Simulation summary

amorphous In-Zn oxide (In:Zn = 1:3), Zn atom (bonded to 5 O; 3.76 Å from the defect) at an O vacancy (charge +2; the missing O was bonded to 1 In and 3 Zn; nearest metals Zn at 1.9 Å, In at 2.6 Å, Zn at 2.7 Å, Zn at 2.7 Å and Zn at 3.1 Å) / HSE06 on r2SCAN geometries (remark: such values missed their lab check; a learned potential made the glass) / ⁶⁷Zn quadrupolar coupling constant C_Q 14.2 MHz
amorphous oxide with a metal composition of In:Ga:Zn = 1:3:2, Zn atom (bonded to 4 O at 1.89 to 2.08 Å), defect-free, quenched sample 2 / LAK on r2SCAN geometries (remark: such values missed their lab check; a learned potential made the glass) / ⁶⁷Zn quadrupolar coupling constant C_Q 16.0 MHz
amorphous In-Ga-Zn oxide (In:Ga:Zn = 1:1:4), Zn atom (bonded to 5 O; 3.85 Å from the defect) at an O vacancy holding one H (charge +1; as H on metal; the missing O was bonded to 2 Ga and 1 Zn; nearest metals Zn at 1.9 Å, Ga at 1.9 Å, Ga at 1.9 Å, Ga at 3.2 Å and Ga at 3.4 Å) / LAK on r2SCAN geometries (remark: such values missed their lab check; a learned potential made the glass; the sign means little, as η is near 1) / ⁶⁷Zn quadrupolar coupling constant C_Q -30.3 MHz
amorphous Ga-Zn oxide (Ga:Zn = 5:1), Zn atom (bonded to 4 O; to 5 O without the defect; 3.80 Å from the defect) at an O vacancy (charge 0; the missing O was bonded to 3 Ga; nearest metals Ga at 1.6 Å, Ga at 1.6 Å, Ga at 2.3 Å, Ga at 3.3 Å and Ga at 3.7 Å) / r2SCAN (remark: such values missed their lab check; a learned potential made the glass; the sign means little, as η is near 1) / ⁶⁷Zn quadrupolar coupling constant C_Q 27.9 MHz / asymmetry parameter η of the electric field gradient tensor 0.94
non-crystalline Ga-Zn oxide of metal composition Ga:Zn = 1:2, Zn atom (bonded to 6 O; to 4 O without the defect; 2.65 Å from the defect) at interstitial H (charge -1; as a hydroxyl; nearest metals Ga at 2.3 Å, Zn at 2.3 Å, Zn at 2.4 Å, Zn at 2.6 Å and Zn at 2.7 Å) / LAK on r2SCAN geometries (remark: such values missed their lab check; a learned potential made the glass; metals trap two of the electrons, and in HSE06 such forms are almost never as stable as charge +1; includes a lasting rearrangement of the glass) / ⁶⁷Zn quadrupolar coupling constant C_Q -10.0 MHz
amorphous In-Ga-Zn oxide (In:Ga:Zn = 4:2:3), Zn atom (neighbours O at 1.98, 2.01, 2.03 and 2.05 Å; nearest metal Zn at 3.14 Å; 2.38 Å from the defect) at interstitial H (charge +1; as a hydroxyl; nearest metals Zn at 2.3 Å, Zn at 2.4 Å, Zn at 2.4 Å, In at 2.5 Å and Ga at 3.0 Å) / r2SCAN (remark: such values missed their lab check; a learned potential made the glass) / ⁶⁷Zn quadrupolar coupling constant C_Q -13.6 MHz / asymmetry parameter η of the electric field gradient tensor 0.48
InGaZnO4 with an amorphous structure, Zn atom (bonded to 4 O; 3.97 Å from the defect) at an O vacancy holding one H (charge +1; as H on metal; the missing O was bonded to 2 In, 1 Ga and 1 Zn; nearest metals In at 2.0 Å, Zn at 2.1 Å, Ga at 2.2 Å, In at 2.8 Å and Zn at 3.2 Å) / r2SCAN (remark: such values missed their lab check; a learned potential made the glass; the sign means little, as η is near 1) / ⁶⁷Zn quadrupolar coupling constant C_Q -18.1 MHz / asymmetry parameter η of the electric field gradient tensor 0.90
amorphous In-Ga-Zn oxide (In:Ga:Zn = 2:1:1), Zn atom (bonded to 4 O; 3.73 Å from the defect) at an O vacancy (charge 0; the missing O was bonded to 1 In, 1 Ga and 1 Zn; nearest metals Zn at 1.5 Å, Ga at 1.7 Å, In at 2.1 Å, Ga at 2.9 Å and Zn at 3.5 Å) / HSE06 on r2SCAN geometries (remark: such values missed their lab check; a learned potential made the glass) / ⁶⁷Zn quadrupolar coupling constant C_Q 28.2 MHz